First-principles data

According to DFT (r2SCAN), Hf1 Li1 Rb1 Te3 in P2_1/m has a computed band gap of 0.83 eV.
At the r2SCAN+rVV10 level, Ba1 Ge2 Se5 in Fd-3m shows a volume of 29.9 Å³/atom.
According to hybrid DFT (HSE06), ordered TlI0.25Cl0.75 in Im-3m has a computed least direct gap of 2.25 eV.
At the DFT (r2SCAN) level, Na1 O4 Rb1 Zn3 in Cm shows a Fröhlich coupling α of the electrons of 1.48, a binding of the electrons' large polaron of 79.0 meV, a Fröhlich coupling α of the holes of 4.97, a binding of the holes' large polaron of 276.8 meV, a mean energy of the longitudinal polar phonons of 53 meV and an electronic permittivity behind the polarons of 3.73.